Computed values

Within DD-PBE0 on HSE06 geometries, a defect pair of an O self-interstitial and an interstitial H atom in C-type Y2O3 (charge 0, spin 1/2, about C1 symmetry, nucleus: Y with 6 O at 2.25 to 2.30 Å, 4.18 Å from the atom with the most spin) (remark: this charge is never the stable one; the isotropic part lacks core polarization) is found to have an isotropic ⁸⁹Y hyperfine coupling a of -4.25 MHz and an axial ⁸⁹Y hyperfine coupling b (A∥ = a + 2b) of -1.67 MHz. A defect pair of an Y-on-Ge substitution and a P-on-Ge substitution in alpha-quartz GeO2 (P3_121) (charge +1, spin 1/2, about C1 symmetry, nucleus: Y with 6 O at 2.04 to 3.00 Å, part of the defect, 2.48 Å from the atom with the most spin) was studied in r2SCAN on HSE06 geometries (remark: a lower, rearranged state exists; the isotropic part lacks core polarization), where its isotropic ⁸⁹Y hyperfine coupling a equals 5.58 MHz and its axial ⁸⁹Y hyperfine coupling b (A∥ = a + 2b) equals 0.12 MHz.